[rev-vdW-DF2] solid Fe3(CO)9Te2, molecular crystal, space group P-1, 2 formula units per primitive cell (remark: this method missed its lab check on differences between like compounds): ZPE correction to the sublimation energy = -2.7 kJ/mol
[rev-vdW-DF2] solid Al(hmds)2(C7H13N)H (C7H13N has SMILES C1CN2CCC1CC2), molecular crystal, space group P-1, Z = 2 in the primitive cell, hypothetical structure based on the Ga analogue (remark: this method missed its lab check on differences between like compounds): ZPE correction to the sublimation energy = -0.9 kJ/mol